formula  space group  case  functional  remark  result  experiment
CsCl-type RuAl  -  -  DFT (PBEsol)  -  density of states within about 0.4 eV of the Fermi level 0.756 states/eV per atom  -
tetragonal TaMoN  P4/nmm  Cr_Mo defect, 1 in 8  DFT (PBEsol)  -  substitution energy 0.10 eV  -
Ge2Te3  -  Al_Ge defect (4-fold site) in a sheet, 3.57% Al  DFT (PBEsol)  -  density of states within about 0.4 eV of the Fermi level 0.419 states/eV per atom  -
cubic CdSe(110) slab  F-43m  6.5 Å film  PBE0@PBE  -  electron affinity 3.61 eV  CdSe (hexagonal, P63mc): electron affinity 4.95 eV
monoclinic CsAsH2(010) slab  Cm  8.9 Å film  DFT (PBEsol)  -  electron affinity 1.64 eV  -
Ge5Si2C  Cmm2  neutral Cu interstitial, 32-atom cell, from the pure elements  DFT (PBEsol)  -  formation energy 0.87 eV  -
tetragonal Ta5Te2  I4/mmm  -  HSE12s  -  density of states within about 0.2 eV of the Fermi level 0.469 states/eV per atom  -
2H-Au(11-20) slab  -  8.6 Å film  DFT (PBEsol)  doubtful  density of states within about 0.2 eV of the Fermi level 0.212 states/eV per atom  -
tetragonal Hf3Mn2Ag(110) slab  P4/mmm  8.8 Å film  WC  -  calculated band gap 0.00 eV  -
ScAl2Si2  P-3m1  -  PET-OMAD-S (machine-learned potential)  -  bulk modulus 84 GPa  -
monoclinic In4AlAsSb4  Cm  -  PET-OMat-S+D3(BJ) (machine-learned potential)  -  volume 32.5 Å³ per atom  -
orthorhombic Sr2ZnPAs(110) slab  Cmc2_1  4.1 Å film  DFT (PBEsol)  -  ionization potential 3.18 eV  -